Calculated properties

1. BaSr₂Mg [#225]: rev-vdW-DF2 (remark: doubtful) electronic density of states near the Fermi level (within about 0.2 eV) 0.898 states/eV per atom, mean Fermi speed 3.614 10⁵ m/s
2. Al₄AuCu [#97]: DFT (LDA) (remark: doubtful) electronic density of states near the Fermi level (within about 0.2 eV) 0.361 states/eV per atom
3. delta1-MoN, [112̄0], [0001] shear strain component = +2.4%: revTPSS electronic density of states near the Fermi level (within about 0.2 eV) 0.555 states/eV per atom, mean Fermi speed 6.180 10⁵ m/s, strain-induced change in total energy 2.067 meV per atom, σ_shear 2.950 GPa
4. Ag₇Cu [#225], in the Pt₇Cu lattice: LDA (VWN) electronic density of states near the Fermi level (within about 0.2 eV) 0.273 states/eV per atom
5. Au₅ZnAl₂ [#65]: DFT-r2SCAN electronic density of states near the Fermi level (within about 0.2 eV) 0.190 states/eV per atom
6. CaY₂InN [#123]: rSCAN electronic density of states near the Fermi level (within about 0.2 eV) 0.131 states/eV per atom
7. Pb₂CaSbBr₂Cl [#123]: rev-vdW-DF2 electronic density of states near the Fermi level (within about 0.2 eV) 0.137 states/eV per atom, G_VRH 13.43 GPa, Hill-averaged Young's modulus 35.25 GPa, C11 73.75 GPa, C12 12.86 GPa, C13 9.91 GPa
8. Lu₃GaC [#221]: HSE03 electronic density of states near the Fermi level (within about 0.2 eV) 0.086 states/eV per atom
9. Sc₂MgZn [#123]: HSEsol electronic density of states near the Fermi level (within about 0.2 eV) 0.650 states/eV per atom
10. BaLaTe₂ [#123]: LAK electronic density of states near the Fermi level (within about 0.2 eV) 0.472 states/eV per atom, mean Fermi speed 5.762 10⁵ m/s
11. LaHg₃Al [#107], biaxial ε∥ = -1%, (001) plane: DFT-PBEsol electronic density of states near the Fermi level (within about 0.2 eV) 0.428 states/eV per atom, strain-induced change in total energy 1.167 meV per atom, mean in-plane normal stress in the tension-positive convention -0.854 GPa
12. PdPt₅Ag₂ [#71], uniaxial [001] strain of -1.6%: DFT-r2SCAN electronic density of states near the Fermi level (within about 0.2 eV) 0.870 states/eV per atom, strain-induced change in total energy 1.687 meV per atom, uniaxial normal stress (compression negative) -2.199 GPa
13. CdAg₂VS₄ [#82]: r²SCAN+rVV10 electronic density of states near the Fermi level (within about 0.2 eV) 0.301 states/eV per atom, near-EF spin polarization 100 %, largest atomic spin magnetic moment 1.080 μB
14. Hf₂Zr₂CN₃ [#164]: optB86b-vdW electronic density of states near the Fermi level (within about 0.2 eV) 0.267 states/eV per atom
15. TaOsRh₂ [#123]: DFT (LDA) electronic density of states near the Fermi level (within about 0.2 eV) 0.720 states/eV per atom, mean Fermi speed 4.988 10⁵ m/s
16. Pt₃Zn [#123]: BEEF-vdW electronic density of states near the Fermi level (within about 0.2 eV) 0.997 states/eV per atom, mean Fermi speed 3.893 10⁵ m/s
17. MgRh₂Al [#123]: DFT-PBEsol electronic density of states near the Fermi level (within about 0.2 eV) 0.294 states/eV per atom, mean Fermi speed 7.383 10⁵ m/s, G_VRH 93.69 GPa, Hill-averaged Young's modulus 235.3 GPa, C11 291.1 GPa, C12 107.5 GPa
18. Ta2WB6 [R-3m]: DFT-HSE06 electronic density of states near the Fermi level (within about 0.2 eV) 0.307 states/eV per atom, G_VRH 201.6 GPa, Hill-averaged Young's modulus 499.0 GPa, C11 655.3 GPa, C12 153.5 GPa, C13 210.4 GPa
19. HfRuTiSi2 [I-4m2], on the lattice of HfRuNiSi2: HISS electronic density of states near the Fermi level (within about 0.2 eV) 0.397 states/eV per atom
20. HfZrCo₂Zn [#44], uniaxial [010] strain of +0.75%: DFT (LDA) electronic density of states near the Fermi level (within about 0.2 eV) 0.894 states/eV per atom
21. Sn₃SiGe₄ [#38]: optB88-vdW electronic density of states near the Fermi level (within about 0.2 eV) 0.097 states/eV per atom
22. Mg3Y4Al [P4/mmm]: DFT-HSE06 electronic density of states near the Fermi level (within about 0.2 eV) 0.646 states/eV per atom
23. Hf2VC [P63/mmc]: DFT-PBEsol electronic density of states near the Fermi level (within about 0.2 eV) 0.999 states/eV per atom, near-EF spin polarization 33.79 %, G_VRH 52.39 GPa, Hill-averaged Young's modulus 140.2 GPa, C11 243.1 GPa, C12 129.2 GPa
24. Ni2B [P63/mmc], on the lattice of Pt2B: rMS-RPBEl electronic density of states near the Fermi level (within about 0.2 eV) 0.735 states/eV per atom